First-principles data

We ran r2SCAN meta-GGA on Ti<sub>3</sub>NbC<sub>4</sub> (Cmmm, orthorhombic) and found that its real dielectric function ε<sub>1</sub>(633 nm) is 13 and its imaginary part of the dielectric function at 633 nm is 14.